Calculations on Sn3SiGeC3 (P3m1) with revPBE yield a N(EF) of 0.201 states/eV per atom. With PBE+D3(BJ), we obtain for an ultrathin sheet of YCl (R-3m) (1L nanosheet) a N(EF) of 2.038 states/eV per atom. With PBE+D3(BJ), we obtain for a sheet of TaSe2 (P63/mmc) (1 layer) a N(EF) of 0.905 states/eV per atom. Calculations on the PtRu2GaAl2 (100) surface (Cmmm) (film thickness 8.5 Å) with r2SCAN+rVV10+SOC yield a N(EF) of 0.484 states/eV per atom. Calculations on the rock-salt AlAs (110) surface (Fm-3m) (film thickness 13.0 Å) with rSCAN yield a N(EF) of 0.223 states/eV per atom. Calculations on the ZrNb2 (010) surface (Fmmm) (film thickness 19.7 Å) with revPBE yield a N(EF) of 1.549 states/eV per atom. Calculations on the PdAg2 (001) surface (Immm) (film thickness 4.3 Å) with DFT-PBE yield a N(EF) of 0.372 states/eV per atom. Calculations on LaB5C (P4mm) with optB88-vdW yield a N(EF) of 0.210 states/eV per atom. Calculations on LuS (P63/mmc) with DFT-r2SCAN yield a N(EF) of 0.588 states/eV per atom and a Fermi velocity averaged over the Fermi surface of 4.661 10⁵ m/s. With vdW-DF-cx, we obtain for the AgSi4 (100) surface (Fmmm) (film thickness 7.4 Å) (remark: doubtful) a N(EF) of 0.235 states/eV per atom. With DFT-PBEsol, we obtain for the Co (110) surface (Fm-3m) (film thickness 20.0 Å) a N(EF) of 1.217 states/eV per atom, a spin polarisation in the vicinity of the Fermi level of -75.13 % and a maximum site-projected spin moment of 1.845 μB. With PBE+D3(BJ), we obtain for an ultrathin sheet of W2NbS4Se2 (Cm) (1L nanosheet) (remark: doubtful) a N(EF) of 0.485 states/eV per atom. Calculations on the CoNiB2 (100) surface (Pmn21) (film thickness 4.5 Å) with DFT (LDA) yield a N(EF) of 0.725 states/eV per atom. Calculations on the LiAg3 (10-11) surface (P63/mmc) (film thickness 10.1 Å) with DFT-PBEsol yield a N(EF) of 0.269 states/eV per atom. Calculations on CoB (Pnma) with DFT-r2SCAN yield a N(EF) of 0.089 states/eV per atom. With DFT-r2SCAN, we obtain for a (11-20) thin film of NbSiC2 (around 8 angstroms thick, outermost niobium swapped out for tungsten) a N(EF) of 0.384 states/eV per atom.